Simulation summary

- Ge2As2Te5 [P-3m1]: rVV10 theoretical minimum direct energy gap 0.412 eV
- Cr₈K₂O₁₇ [C2/m, no. 12]: PBE+U total magnetic moment per atom 0.59 μ_B/atom
- stishovite (silicon(IV) oxide) [P4₂/mnm, no. 136]: GGA-PBEsol (remark: doubtful) total-energy difference E − E_P6322 38.18 meV per atom
- Na2PtC2 [P-3m1]: CHGNet 0.3.0+D3(BJ) (machine-learned potential) cell volume per atom 18.0 Å³/atom